Computed values

Within DFT-LDA, YAlIn2N4 (Cmmm) (remark: doubtful: it includes the strain energy of another functional's geometry) is found to have an E<sub>form</sub> of -0.83 eV atom⁻¹. Within DFT (PBE), Ga<sub>3</sub>InSb<sub>4</sub> (P-43m) is found to have an E<sub>form</sub> of -0.15 eV atom⁻¹. Within MACE-MPA-0 (machine-learned potential), PdRuSi<sub>4</sub> (R-3m) is found to have an E<sub>form</sub> of -0.27 eV atom⁻¹. Within r2SCAN meta-GGA, In<sub>10</sub>Ta<sub>9</sub>Hf<sub>3</sub> (C2/m) (remark: doubtful: it includes the strain energy of another functional's geometry) is found to have an E<sub>form</sub> of 0.03 eV atom⁻¹. Within DFT (PBEsol), Ga<sub>5</sub>In<sub>3</sub>As<sub>8</sub> (Amm2) (remark: doubtful: it includes the strain energy of another functional's geometry) is found to have an E<sub>form</sub> of -0.25 eV atom⁻¹. LaYTaNbO8 (C2) was studied in DFT (PBEsol), where its E<sub>form</sub> equals -3.26 eV atom⁻¹. NiPdGeSi (Pmm2) was studied in MACE-MPA-0 (machine-learned potential), where its E<sub>form</sub> equals -0.33 eV atom⁻¹. B<sub>4</sub>N<sub>2</sub>AsP (P1) was studied in revPBE+D3(BJ) (remark: doubtful: it includes the strain energy of another functional's geometry), where its E<sub>form</sub> equals -0.20 eV atom⁻¹.